Relaxed structures from a DFT study of interstitial Na in Mg3CdTe4 (P-43m)

They can include metastable forms and reference structures, such as a clean host or a free molecule. Learned potentials proposed many of the starting structures, and made any amorphous part.

A periodic cell (Cd6Mg18NaTe24, charge +1), relaxed in r2SCAN+rVV10:
49
Lattice="6.4584 -6.4584 6.4584 6.4584 -6.4584 -6.4584 6.4584 12.9167 0" pbc="T T T"
Te 11.321 4.889 -4.921
Te 8.107 -4.801 -4.837
Mg 9.703 -6.438 -3.259
Mg 6.463 -3.214 -3.263
Mg 13.004 3.269 -3.262
Mg 9.687 -0.073 -3.23
Na 9.702 3.247 -3.245
Mg 9.693 6.562 -3.244
Te 8.114 -8.056 -1.653
Te 11.274 -4.794 -1.663
Te 14.551 -1.622 -1.692
Te 4.846 -4.791 -1.649
Te 8.08 -1.641 -1.641
Te 4.806 1.627 -1.643
Te 11.348 1.604 -1.608
Te 8.045 4.894 -1.597
Cd 12.837 -6.529 -0.104
Mg 16.135 -3.233 -0.119
Mg 9.695 -9.665 -0.033
Cd 6.477 -6.43 -0.028
Mg 3.249 -3.201 -0.027
Mg 9.671 -3.235 -0.02
Cd 6.446 -0.002 -0.026
Mg 3.221 3.233 -0.032
Cd 12.997 -0.067 0.055
Mg 9.697 3.237 0.07
Cd 6.385 6.549 0.063
Te 11.27 -8.09 1.623
Te 14.496 -4.867 1.568
Te 8.094 -4.813 1.618
Te 4.821 -1.619 1.617
Te 11.265 -1.635 1.606
Te 8.079 1.626 1.615
Te 14.549 1.677 1.608
Te 4.822 4.811 1.61
Te 11.296 4.865 1.613
Te 8.123 8.114 1.609
Mg 9.682 -6.446 3.197
Mg 6.46 -3.21 3.187
Mg 12.839 -3.226 3.226
Mg 9.676 -0.002 3.194
Mg 6.459 3.224 3.199
Mg 12.911 3.265 3.2
Mg 9.706 6.483 3.211
Te 8.109 -8.096 4.788
Te 4.824 -4.788 4.789
Te 8.104 -1.637 4.787
Te 11.288 1.633 4.764
Cd 6.545 -6.365 6.352

A periodic cell (Cd6Mg18NaTe24, charge -1), relaxed in r2SCAN+rVV10:
49
Lattice="6.4584 -6.4584 6.4584 6.4584 -6.4584 -6.4584 6.4584 12.9167 0" pbc="T T T"
Te 11.281 4.837 -4.939
Te 11.282 -1.635 -4.787
Te 8.09 -4.828 -4.719
Te 8.116 1.661 -4.746
Mg 9.88 -6.523 -3.311
Mg 6.377 -3.06 -3.318
Mg 12.916 -3.216 -3.205
Mg 9.69 -0.047 -3.176
Mg 6.471 3.232 -3.118
Mg 12.79 3.372 -3.082
Mg 9.808 6.366 -3.118
Te 8.341 -8.127 -1.707
Te 4.756 -4.579 -1.705
Te 11.312 -11.224 -1.569
Te 11.226 -4.748 -1.586
Te 8.155 -1.739 -1.577
Te 1.697 -1.62 -1.564
Te 14.511 -1.629 -1.59
Te 11.254 1.546 -1.563
Te 4.847 1.626 -1.538
Te 8.048 4.832 -1.533
Na 7.681 -5.211 -1.198
Cd 11.739 5.293 -1.119
Cd 12.941 -6.341 -0.005
Mg 16.138 -3.229 -0.018
Cd 6.59 0.01 -0.001
Mg 9.7 -9.684 0.082
Cd 12.972 0.048 0.066
Mg 3.226 3.223 0.076
Mg 9.819 3.339 0.077
Cd 6.487 6.501 0.097
Mg 9.667 9.684 0.115
Mg 9.763 -3.175 0.286
Te 11.262 -7.937 1.593
Te 4.978 -1.66 1.594
Te 8.094 -4.828 1.72
Te 14.606 1.616 1.733
Te 8.14 1.672 1.673
Te 11.369 -1.555 1.771
Te 11.342 4.888 1.846
Te 8.042 8.146 1.774
Mg 9.683 -6.401 3.294
Mg 6.529 -3.225 3.293
Mg 9.695 0.041 3.304
Mg 12.953 3.243 3.31
Mg 9.691 6.489 3.322
Te 8.113 -1.596 4.909
Te 11.312 1.625 4.888
Cd 6.492 -6.435 6.431

A periodic cell (Cd6Mg18NaTe24, charge +1), relaxed in HSE06:
49
Lattice="6.4584 -6.4584 6.4584 6.4584 -6.4584 -6.4584 6.4584 12.9167 0" pbc="T T T"
Te 8.127 -4.817 -4.836
Te 8.071 1.648 -4.81
Te 11.31 4.859 -4.785
Mg 6.427 -3.252 -3.255
Mg 9.698 0.013 -3.261
Mg 12.88 3.198 -3.211
Mg 6.449 3.25 -3.209
Mg 9.69 6.471 -3.2
Mg 9.521 -6.578 -3.084
Mg 13.047 -3.07 -3.084
Te 11.265 -4.807 -1.681
Te 8.156 -1.709 -1.712
Te 11.295 -11.236 -1.603
Te 4.823 -4.807 -1.608
Te 11.248 1.614 -1.61
Te 4.803 1.654 -1.59
Te 8.087 4.834 -1.633
Te 14.621 -1.533 -1.513
Te 14.452 4.751 -1.517
Cd 6.571 -0.127 -0.146
Mg 3.083 3.391 -0.129
Cd 12.873 -6.409 0.021
Mg 9.692 -3.243 0.025
Mg 9.668 3.25 -0.004
Cd 6.474 6.467 -0.009
Mg 9.651 9.696 -0.002
Mg 16.178 -3.214 0.069
Cd 12.887 0.049 0.072
Mg 16.144 3.214 0.068
Cd 12.852 6.471 0.067
Te 8.075 -4.811 1.647
Te 4.782 -1.573 1.623
Na 4.851 1.604 1.596
Te 8.028 1.66 1.622
Te 4.835 4.796 1.621
Te 11.276 -8.057 1.653
Te 11.257 -1.629 1.655
Te 14.536 1.649 1.698
Te 11.234 4.82 1.677
Te 8.08 8.098 1.651
Mg 6.415 -3.21 3.199
Mg 9.686 0.058 3.208
Mg 9.66 -6.446 3.251
Mg 12.886 3.242 3.264
Mg 9.704 6.513 3.257
Te 7.992 -1.522 4.742
Te 14.535 4.836 4.83
Te 11.26 1.639 4.859
Cd 6.458 -6.455 6.451

A periodic cell (Cd6Mg18NaTe24, net moment 1 μB), relaxed in HSE06:
49
Lattice="6.4584 -6.4584 6.4584 6.4584 -6.4584 -6.4584 6.4584 12.9167 0" pbc="T T T"
Cd 12.911 6.442 -6.444
Te 8.17 -4.865 -4.853
Te 8.09 1.619 -4.84
Te 11.303 4.831 -4.782
Mg 6.558 -3.236 -3.253
Mg 9.702 -0.019 -3.261
Mg 12.912 3.188 -3.223
Mg 9.685 6.465 -3.217
Mg 9.561 -6.549 -3.071
Te 4.845 -4.811 -1.661
Te 11.286 -4.776 -1.715
Te 4.715 1.768 -1.706
Te 11.313 -11.265 -1.599
Te 8.154 -1.628 -1.647
Te 11.256 1.629 -1.637
Te 8.108 4.823 -1.637
Te 14.618 -1.527 -1.506
Te 14.46 4.761 -1.526
Cd 5.403 -1.053 -1.067
Mg 3.103 3.373 -0.08
Mg 9.705 -9.697 0.043
Cd 12.853 -6.401 -0.031
Mg 9.697 -3.218 -0.01
Mg 16.18 -3.229 0.043
Mg 9.664 3.222 0.025
Cd 6.458 6.404 0.014
Cd 12.841 6.473 0.037
Mg 9.649 9.671 -0.023
Cd 12.873 0.062 0.053
Na 5.212 1.286 1.285
Te 11.317 -8.082 1.628
Te 8.087 -4.828 1.597
Te 11.28 -1.626 1.643
Te 8.114 1.661 1.646
Te 8.078 8.058 1.633
Te 14.542 1.657 1.678
Te 4.856 4.741 1.651
Te 11.248 4.832 1.663
Te 4.705 -1.702 1.754
Mg 9.655 -6.47 3.217
Mg 6.48 -3.249 3.224
Mg 12.949 -3.209 3.208
Mg 9.692 0.066 3.202
Mg 12.868 3.225 3.249
Mg 6.687 3.323 3.32
Mg 9.708 6.497 3.259
Te 8.024 -1.534 4.764
Te 14.504 4.822 4.818
Te 11.29 1.613 4.874

A periodic cell (Cd6Mg18NaTe24, charge -1), relaxed in HSE06:
49
Lattice="6.4584 -6.4584 6.4584 6.4584 -6.4584 -6.4584 6.4584 12.9167 0" pbc="T T T"
Cd 7.82 -7.816 -5.04
Te 8.007 -4.648 -4.816
Te 11.231 -1.58 -4.813
Te 11.104 4.827 -4.774
Mg 9.589 -6.402 -3.249
Mg 12.856 -3.181 -3.227
Mg 6.423 -3.133 -3.185
Mg 9.682 0.095 -3.232
Mg 12.936 3.308 -3.243
Mg 9.641 6.512 -3.191
Te 10.931 -10.902 -1.904
Te 4.75 1.741 -1.667
Te 8.023 4.85 -1.656
Te 11.227 -4.782 -1.641
Te 4.749 -4.717 -1.611
Te 14.499 -1.607 -1.634
Te 8.09 -1.527 -1.642
Te 11.281 1.707 -1.628
Te 7.955 -7.923 -1.484
Na 18.968 0.299 -0.269
Cd 6.472 0.167 -0.08
Cd 6.341 6.457 -0.079
Cd 12.861 -6.425 -0.022
Mg 9.645 -3.16 -0.023
Mg 16.073 -3.205 0.018
Mg 3.146 -3.114 0.013
Cd 12.888 0.041 -0.014
Mg 3.166 3.304 0.024
Mg 9.671 3.32 -0.024
Mg 9.565 -9.545 0.054
Cd 6.338 -6.299 0.108
Te 4.88 -1.444 1.541
Te 7.978 8.03 1.536
Te 11.26 -8.023 1.645
Te 14.478 -4.805 1.63
Te 11.231 -1.567 1.615
Te 14.51 1.65 1.634
Te 8.071 1.751 1.617
Te 8.049 -4.681 1.659
Te 11.196 4.896 1.667
Mg 9.634 -6.388 3.188
Mg 12.86 -3.175 3.19
Mg 6.393 -3.058 3.184
Mg 9.63 0.076 3.192
Mg 12.882 3.276 3.184
Mg 9.563 6.526 3.199
Te 8.03 -8.018 4.692
Te 8.07 -1.552 4.811
Te 11.209 1.701 4.787

A periodic cell (Cd6Mg18NaTe24, net moment 1 μB), relaxed in HSE06:
49
Lattice="6.4584 -6.4584 6.4584 6.4584 -6.4584 -6.4584 6.4584 12.9167 0" pbc="T T T"
Te 8.133 -4.855 -4.862
Te 8.051 1.671 -4.793
Te 11.309 4.849 -4.782
Mg 6.423 -3.289 -3.315
Mg 9.738 0.021 -3.319
Mg 12.877 3.203 -3.189
Mg 9.698 6.484 -3.209
Mg 9.49 -6.566 -3.04
Mg 13.029 -3.039 -3.049
Te 8.328 -1.878 -1.95
Te 11.283 -4.822 -1.672
Te 8.108 4.826 -1.666
Te 11.296 -11.248 -1.559
Te 4.798 -4.774 -1.609
Te 11.209 1.645 -1.602
Te 4.752 1.716 -1.627
Te 14.593 -1.494 -1.459
Te 14.401 4.772 -1.469
Cd 6.724 -0.302 -0.209
Mg 3.08 3.374 -0.138
Cd 12.872 -6.408 0.035
Mg 9.707 -3.236 -0.004
Mg 9.646 3.276 0.05
Cd 6.492 6.427 -0.02
Cd 6.484 12.88 -0.011
Mg 9.681 -9.675 0.071
Mg 16.158 -3.215 0.072
Cd 12.854 0.104 0.092
Cd 12.822 6.526 0.09
Mg 9.629 9.707 0.05
Na 4.993 1.449 1.472
Te 8.05 -4.751 1.643
Te 4.855 4.777 1.589
Te 11.253 -8.038 1.67
Te 11.215 -1.583 1.651
Te 14.534 1.678 1.713
Te 8.067 1.786 1.74
Te 11.228 4.862 1.708
Te 8.052 8.076 1.671
Te 4.648 -1.629 1.752
Mg 6.371 -3.183 3.229
Mg 12.846 -3.185 3.249
Mg 9.655 0.106 3.231
Mg 9.647 -6.377 3.252
Mg 12.87 3.256 3.276
Mg 9.684 6.527 3.3
Te 8.098 -8.09 4.806
Te 7.983 -1.509 4.758
Te 11.274 1.644 4.887

A periodic cell (Cd6Mg18NaTe24, charge +1), relaxed in DD-RSH-CAM:
49
Lattice="6.4584 -6.4584 6.4584 6.4584 -6.4584 -6.4584 6.4584 12.9167 0" pbc="T T T"
Te 8.131 -4.814 -4.833
Te 8.075 1.652 -4.806
Te 11.306 4.855 -4.781
Mg 6.428 -3.252 -3.255
Mg 9.699 0.012 -3.261
Mg 6.448 3.249 -3.208
Mg 12.88 3.199 -3.21
Mg 9.689 6.471 -3.2
Mg 9.522 -6.576 -3.084
Mg 13.045 -3.07 -3.085
Te 11.263 -4.803 -1.684
Te 8.162 -1.715 -1.718
Te 11.29 -11.231 -1.608
Te 4.819 -4.802 -1.612
Te 11.243 1.617 -1.614
Te 4.801 1.658 -1.588
Te 8.09 4.829 -1.636
Te 14.623 -1.539 -1.518
Te 14.459 4.748 -1.523
Cd 6.574 -0.129 -0.148
Mg 3.083 3.39 -0.127
Cd 12.875 -6.41 0.021
Mg 9.692 -3.243 0.024
Mg 9.667 3.249 -0.003
Cd 6.474 6.468 -0.009
Mg 9.652 9.697 -0.001
Mg 16.178 -3.214 0.069
Cd 12.888 0.048 0.072
Mg 16.143 3.215 0.069
Cd 12.853 6.471 0.067
Te 4.779 -1.571 1.626
Na 4.85 1.605 1.597
Te 8.026 1.663 1.625
Te 4.832 4.792 1.623
Te 11.272 -8.061 1.657
Te 8.08 -4.806 1.652
Te 11.252 -1.634 1.658
Te 14.54 1.653 1.702
Te 11.229 4.816 1.681
Te 8.084 8.103 1.655
Mg 6.414 -3.208 3.199
Mg 9.683 0.059 3.207
Mg 9.662 -6.445 3.252
Mg 12.887 3.243 3.265
Mg 9.703 6.512 3.257
Te 7.998 -1.527 4.739
Te 8.082 -8.084 4.826
Te 11.255 1.643 4.854
Cd 6.458 -6.455 6.45

A periodic cell (Cd6Mg18NaTe24, net moment 1 μB), relaxed in DD-RSH-CAM:
49
Lattice="6.4584 -6.4584 6.4584 6.4584 -6.4584 -6.4584 6.4584 12.9167 0" pbc="T T T"
Cd 12.911 6.441 -6.445
Te 8.175 -4.862 -4.851
Te 8.093 1.624 -4.836
Te 11.299 4.827 -4.779
Mg 6.558 -3.239 -3.255
Mg 9.701 -0.018 -3.26
Mg 12.911 3.189 -3.221
Mg 9.685 6.465 -3.216
Mg 9.563 -6.547 -3.072
Te 4.84 -4.806 -1.664
Te 11.282 -4.773 -1.717
Te 8.16 -1.635 -1.654
Te 4.715 1.768 -1.703
Te 11.309 -11.26 -1.604
Te 11.252 1.632 -1.641
Te 8.11 4.818 -1.641
Te 14.621 -1.534 -1.51
Te 14.467 4.758 -1.532
Cd 5.411 -1.052 -1.066
Mg 3.106 3.372 -0.079
Mg 9.705 -9.697 0.043
Cd 12.855 -6.402 -0.031
Mg 9.697 -3.217 -0.009
Mg 16.18 -3.229 0.043
Mg 9.662 3.221 0.025
Cd 6.457 6.404 0.012
Cd 12.841 6.472 0.036
Mg 9.648 9.671 -0.02
Cd 12.873 0.061 0.052
Na 5.213 1.288 1.288
Te 11.313 -8.086 1.633
Te 8.088 -4.823 1.6
Te 11.277 -1.631 1.648
Te 8.111 1.664 1.649
Te 8.08 8.061 1.639
Te 14.546 1.661 1.682
Te 4.852 4.74 1.654
Te 11.243 4.827 1.667
Te 4.704 -1.699 1.754
Mg 9.655 -6.468 3.216
Mg 6.478 -3.245 3.223
Mg 12.948 -3.211 3.21
Mg 9.69 0.065 3.2
Mg 12.868 3.226 3.25
Mg 6.682 3.323 3.32
Mg 9.708 6.496 3.26
Te 8.029 -1.539 4.762
Te 14.509 4.819 4.813
Te 11.284 1.617 4.868

A periodic cell (Cd6Mg18NaTe24, charge -1), relaxed in DD-RSH-CAM:
49
Lattice="6.4584 -6.4584 6.4584 6.4584 -6.4584 -6.4584 6.4584 12.9167 0" pbc="T T T"
Cd 7.81 -7.803 -5.045
Te 8.016 -4.643 -4.804
Te 11.225 -1.585 -4.817
Te 11.101 4.827 -4.771
Mg 9.6 -6.396 -3.241
Mg 12.858 -3.176 -3.233
Mg 6.419 -3.13 -3.188
Mg 9.678 0.09 -3.238
Mg 12.924 3.303 -3.233
Mg 9.634 6.512 -3.194
Te 10.927 -10.902 -1.911
Te 4.749 1.74 -1.67
Te 8.025 4.845 -1.658
Te 11.23 -4.767 -1.638
Te 4.75 -4.723 -1.621
Te 14.499 -1.61 -1.637
Te 8.093 -1.53 -1.648
Te 11.263 1.706 -1.63
Te 7.967 -7.935 -1.497
Na 18.971 0.311 -0.271
Cd 6.472 0.16 -0.075
Cd 6.346 6.46 -0.073
Mg 9.567 -9.55 0.046
Cd 12.862 -6.423 -0.022
Mg 9.643 -3.157 -0.019
Mg 16.074 -3.201 0.018
Mg 3.154 -3.123 0.01
Cd 12.886 0.044 -0.015
Mg 3.163 3.301 0.02
Mg 9.669 3.321 -0.021
Cd 6.343 -6.305 0.104
Te 7.983 8.044 1.549
Te 11.253 -8.026 1.644
Te 14.482 -4.799 1.631
Te 11.229 -1.569 1.619
Te 4.872 -1.458 1.553
Te 14.511 1.656 1.634
Te 8.077 1.753 1.621
Te 8.052 -4.679 1.662
Te 11.193 4.893 1.67
Mg 9.632 -6.389 3.187
Mg 12.861 -3.175 3.189
Mg 6.393 -3.061 3.185
Mg 9.631 0.076 3.195
Mg 12.883 3.28 3.184
Mg 9.559 6.525 3.198
Te 8.04 -8.027 4.693
Te 8.073 -1.555 4.807
Te 11.208 1.706 4.785

A periodic cell (Cd6Mg18NaTe24, net moment 1 μB), relaxed in DD-RSH-CAM:
49
Lattice="6.4584 -6.4584 6.4584 6.4584 -6.4584 -6.4584 6.4584 12.9167 0" pbc="T T T"
Te 8.136 -4.851 -4.856
Te 8.058 1.674 -4.788
Te 11.305 4.844 -4.775
Mg 6.421 -3.29 -3.314
Mg 9.738 0.022 -3.317
Mg 12.878 3.204 -3.189
Mg 9.698 6.485 -3.211
Mg 9.49 -6.566 -3.041
Mg 13.028 -3.039 -3.05
Te 8.331 -1.885 -1.954
Te 11.278 -4.82 -1.678
Te 8.113 4.823 -1.672
Te 11.291 -11.246 -1.563
Te 4.793 -4.772 -1.612
Te 4.747 1.719 -1.632
Te 11.206 1.651 -1.606
Te 14.599 -1.497 -1.465
Te 14.407 4.77 -1.472
Cd 6.724 -0.302 -0.21
Mg 3.08 3.373 -0.138
Cd 12.873 -6.407 0.034
Mg 9.707 -3.237 -0.004
Cd 6.493 6.426 -0.021
Cd 6.484 12.88 -0.011
Mg 9.681 -9.675 0.071
Mg 16.158 -3.214 0.072
Cd 12.854 0.103 0.091
Mg 9.646 3.277 0.05
Cd 12.822 6.526 0.091
Mg 9.629 9.707 0.05
Na 4.993 1.449 1.472
Te 8.053 -4.746 1.649
Te 4.849 4.774 1.594
Te 11.25 -8.042 1.674
Te 11.209 -1.586 1.656
Te 14.537 1.682 1.716
Te 8.073 1.789 1.745
Te 11.224 4.857 1.714
Te 8.054 8.081 1.674
Te 4.645 -1.634 1.755
Mg 6.369 -3.184 3.23
Mg 12.846 -3.185 3.248
Mg 9.655 0.107 3.233
Mg 9.647 -6.377 3.251
Mg 12.872 3.256 3.276
Mg 9.684 6.528 3.299
Te 8.103 -8.092 4.802
Te 7.986 -1.516 4.753
Te 11.271 1.651 4.882

A periodic cell (Cd6Mg18NaTe24, net moment 1 μB), relaxed in DD-RSH-CAM:
49
Lattice="6.4584 -6.4584 6.4584 6.4584 -6.4584 -6.4584 6.4584 12.9167 0" pbc="T T T"
Cd 7.505 -7.447 -5.423
Te 8.119 -4.726 -4.784
Te 11.271 -1.628 -4.804
Te 11.152 4.71 -4.775
Te 7.997 1.542 -4.749
Mg 9.689 -6.419 -3.22
Mg 6.439 -3.233 -3.205
Mg 9.69 -0.009 -3.187
Mg 6.429 3.237 -3.203
Mg 12.913 3.225 -3.203
Mg 9.695 6.463 -3.202
Te 14.638 -1.645 -1.672
Te 8.091 -8.083 -1.615
Te 11.31 -4.807 -1.62
Te 8.095 -1.647 -1.623
Te 4.813 1.633 -1.621
Te 11.288 1.625 -1.602
Te 8.096 4.814 -1.631
Te 11.299 8.061 -1.606
Mg 9.728 -9.708 -0.06
Cd 12.886 -6.527 -0.022
Mg 3.258 -3.219 -0.011
Mg 9.694 -3.231 0.002
Cd 12.926 -0.079 -0.044
Cd 6.472 0 0.001
Mg 3.231 3.239 -0.004
Mg 9.705 3.248 0.024
Cd 6.408 6.421 -0.039
Cd 6.474 -6.472 0.059
Mg 15.995 -3.376 0.086
Te 14.619 1.539 1.538
Te 8.008 8.131 1.541
Te 11.264 -8.127 1.638
Te 8.106 -4.796 1.644
Te 4.835 -1.615 1.64
Te 11.277 -1.631 1.649
Te 8.096 1.659 1.624
Te 11.266 4.84 1.718
Mg 13.007 3.095 3.072
Mg 9.707 -6.433 3.195
Mg 6.445 -3.233 3.238
Mg 9.684 0.038 3.215
Mg 6.471 3.235 3.224
Mg 9.623 6.658 3.157
Te 14.605 4.732 4.681
Te 4.843 -4.814 4.799
Te 8.121 -1.626 4.8
Te 11.277 1.696 4.809
Na 11.622 5.188 5.161

A periodic cell (Cd6Mg18NaTe24, atomic moments summing to 0.4 μB), relaxed in r2SCAN+rVV10:
49
Lattice="6.4584 -6.4584 6.4584 6.4584 -6.4584 -6.4584 6.4584 12.9167 0" pbc="T T T"
Te 8.087 -4.743 -4.818
Te 11.268 -1.629 -4.803
Te 7.989 1.535 -4.754
Te 11.155 4.717 -4.771
Mg 9.675 -6.414 -3.234
Mg 6.44 -3.238 -3.211
Mg 9.691 -0.004 -3.186
Mg 6.429 3.238 -3.203
Mg 12.92 3.228 -3.205
Mg 9.694 6.469 -3.197
Te 14.639 -1.643 -1.67
Te 8.088 -8.073 -1.609
Te 11.309 -4.815 -1.624
Te 8.093 -1.646 -1.625
Te 4.819 1.631 -1.614
Te 11.295 1.624 -1.599
Te 8.094 4.817 -1.627
Te 11.301 8.063 -1.599
Mg 9.729 -9.704 -0.063
Cd 12.882 -6.532 -0.028
Mg 3.256 -3.215 -0.005
Mg 9.695 -3.232 -0.001
Cd 12.926 -0.085 -0.046
Cd 6.474 -0.002 -0.003
Mg 3.226 3.235 -0.002
Mg 9.709 3.251 0.025
Cd 6.402 6.413 -0.038
Cd 6.468 -6.468 0.066
Mg 15.994 -3.376 0.093
Cd 1.059 -1.027 1.048
Te 14.618 1.535 1.53
Te 8.006 8.116 1.539
Te 11.266 -8.122 1.635
Te 8.104 -4.795 1.643
Te 4.841 -1.608 1.637
Te 11.279 -1.627 1.647
Te 8.092 1.658 1.618
Te 11.268 4.843 1.722
Mg 13.014 3.093 3.071
Mg 9.711 -6.427 3.196
Mg 6.446 -3.229 3.24
Mg 9.688 0.046 3.216
Mg 6.471 3.235 3.226
Mg 9.629 6.665 3.165
Te 14.608 4.738 4.684
Te 4.858 -4.814 4.814
Te 8.123 -1.62 4.803
Te 11.284 1.698 4.818
Na 11.63 5.184 5.17
